Computed values

Fe2SSe (P4mm), sheet, 3 layers by GGA-PBEsol (remark: doubtful) => vacuum work function 4.81 eV
ordered Zr0.5Ti0.5Si (Pmn21), (100) facet, 9.2 Å thick by LDA (remark: doubtful: it includes the strain energy of another functional's geometry) => specific surface energy 2.20 J/m2
PdSe2 (Pa-3), neutral Se vacancy, 24-atom cell, Pd-rich by GGA-PBEsol => ΔEf 0.72 eV
B-Ta2O5, (001) facet, 5.4 Å thick by SCAN => CBM depth below vacuum 4.75 eV [experiment: Ta2O5 (phase not stated): electron affinity 3.3 eV]
ZnSiP2 (P3m1) by GGA-PBEsol => ΔHf -0.18 eV/atom [experiment: ZnSiP2 (I-42d): formation enthalpy -123.9 kJ/mol]
TaZrHfSe6, Bi at the Se position (next to 2 Ta and 1 Zr) in a sheet, 1 out of 18 by PW91 => DOS near EF (about ±0.4 eV) 0.331 states/eV per atom
NiFe (R-3m), (11-20) surface, 6.3 Å film by PET-OMat-S (machine-learned potential) => specific surface energy 2.34 J/m2
ordered Sc0.8In0.2N (Immm), (010) facet, 6.8 Å thick by HSE06 => calculated direct gap Eg,dir 1.939 eV